Calculated properties

crystal, symmetry, functional, result
Cd3MgRbSb3, Pmm2, r2SCAN + spin-orbit coupling, magnitude of the valence-band spin splitting 10 meV; k-linear spin-splitting coefficient of the valence band 0.40 eV Å; CB spin splitting 0.00 meV; SOC-induced spin-splitting parameter α (conduction band) 0.21 eV Å
TiRb3F7, P4/mbm, r2SCAN + spin-orbit coupling, magnitude of the valence-band spin splitting 0.00 meV; k-linear spin-splitting coefficient of the valence band 0.00 eV Å; CB spin splitting 0.00 meV; SOC-induced spin-splitting parameter α (conduction band) 0.00 eV Å
delafossite LuAgO2, R-3m, r2SCAN + spin-orbit coupling, magnitude of the valence-band spin splitting 0.00 meV; k-linear spin-splitting coefficient of the valence band 0.00 eV Å; CB spin splitting 0.00 meV; SOC-induced spin-splitting parameter α (conduction band) 0.00 eV Å
Tl3CO3F, P6_3/m, r2SCAN + spin-orbit coupling, magnitude of the valence-band spin splitting 0.00 meV; k-linear spin-splitting coefficient of the valence band 0.00 eV Å; CB spin splitting 0.00 meV; SOC-induced spin-splitting parameter α (conduction band) 0.00 eV Å
Mo3LiCsO10, Pnma, r2SCAN + spin-orbit coupling, magnitude of the valence-band spin splitting 0.00 meV; k-linear spin-splitting coefficient of the valence band 0.00 eV Å; CB spin splitting 0.00 meV; SOC-induced spin-splitting parameter α (conduction band) 0.00 eV Å
KTl2BrF2, P21/m, r2SCAN + spin-orbit coupling, magnitude of the valence-band spin splitting 0.00 meV; k-linear spin-splitting coefficient of the valence band 0.00 eV Å; CB spin splitting 0.00 meV; SOC-induced spin-splitting parameter α (conduction band) 0.00 eV Å
TaKOBr4, C2, r2SCAN + spin-orbit coupling, magnitude of the valence-band spin splitting 32 meV; k-linear spin-splitting coefficient of the valence band 0.41 eV Å; CB spin splitting 30 meV
C13H22O2, P2_1, r2SCAN + spin-orbit coupling, magnitude of the valence-band spin splitting 0.00 meV; CB spin splitting 0.00 meV
SrYbH2Cl2, P4mm, r2SCAN + spin-orbit coupling, magnitude of the valence-band spin splitting 18 meV; CB spin splitting 7 meV; SOC-induced spin-splitting parameter α (conduction band) 0.17 eV Å
K2Zn(SeO4)2·6H2O, P2_1/c, r2SCAN + spin-orbit coupling, magnitude of the valence-band spin splitting 0.00 meV; k-linear spin-splitting coefficient of the valence band 0.00 eV Å; CB spin splitting 0.00 meV; SOC-induced spin-splitting parameter α (conduction band) 0.00 eV Å
C15H12CdN4O4, P-1, r2SCAN + spin-orbit coupling, magnitude of the valence-band spin splitting 0.00 meV; k-linear spin-splitting coefficient of the valence band 0.00 eV Å; CB spin splitting 0.00 meV; SOC-induced spin-splitting parameter α (conduction band) 0.00 eV Å
PbCdB2O6, R-3, r2SCAN + spin-orbit coupling, magnitude of the valence-band spin splitting 0.00 meV; k-linear spin-splitting coefficient of the valence band 0.00 eV Å; CB spin splitting 0.00 meV; SOC-induced spin-splitting parameter α (conduction band) 0.00 eV Å